Computed values

Hf2W (Cmmm), uniaxial strain ε = -1.2% along [010]; DFT-PBEsol; average DOS within approximately ±0.2 eV of the Fermi level 1.300 states/eV per atom; E(ε) − E(0) 1.457 meV/atom; stress along the uniaxial loading direction (positive for tension) -1.973 GPa